DFT results

When a surface N atom (bonded to 3 Si; 2.8 Å below the surface's top heavy atom; one of 12 alike) of β-Si3N4(0001) with 6.0 OH and 6.0 NH per nm² is calculated with HSE06 ΔSCF on r²SCAN+rVV10 geometries (remark: its lab check passed, but had no case like this; the surface is metastable, as it has a lower form), the core-level N 1s binding energy (from the vacuum level, calibrated to one measured line) is 403.10 eV.
We ran HSE06 ΔSCF on r²SCAN+rVV10 geometries on an N atom (in C4H10N; bonded to 2 C, and to Si of the surface) of reacted SiH2(NEt2)2 (split into C4H12NSi (on O) and C4H10N (on Si)) on dried amorphous SiO2, with strained, exposed Si and 1.4 free OH per nm² (coverage 0.69 per nm²) (remark: its lab check passed, but had no case like this; one small patch, and a learned potential made the glass; the surface is metastable, as it has a lower form; other products may be lower) and found that its core-level N 1s binding energy (from the vacuum level of the adsorbate-free surface, calibrated to one measured line) is 403.98 eV.